DD-PBE0 on HSE06 geometries run on monoclinic ZrO2 (space group P21/c, no. 14), Zr-site Os, charge 0, spin 1, about C1 symmetry, nucleus: Zr with 7 O at 2.06 to 2.33 Å, 3.36 Å from the atom with the most spin (remark: not checked against measurements) finished: ⁹¹Zr nuclear quadrupole coupling constant (NQCC) = -26.1 MHz